MS2 predicts that YScPt2 [P4/mmm] has a calculated energy band gap of 0.0 eV. HSEsol gives InGaAlTe4 [P-42_1m] (P-4 ordered phase, 33% dissimilar pairs) a calculated energy band gap of 0.0 eV. WC predicts that Rb2InBiBr6 [Fm-3m] has a calculated energy band gap of 0.3 eV. HSE06+D3 predicts that C10H10Cl2ZnN6O2 [P-1] has a calculated energy band gap of 3.7 eV. GGA-PBEsol gives Ba9Ge4O [I4/m] (uniaxial [001] strain of +0.5%) (remark: doubtful: the gap is so narrow that the bands may be crossed or inverted) a calculated energy band gap of 0.0 eV. HSE06 gives SnMoS2Se2 [Pm] (under 4 GPa) a calculated energy band gap of 0.0 eV. mBEEF gives MoCu3Co2 [P-6m2] a calculated energy band gap of 0.0 eV. vdW-DF2 gives YIrAl6 [P4/mmm] a calculated energy band gap of 0.0 eV.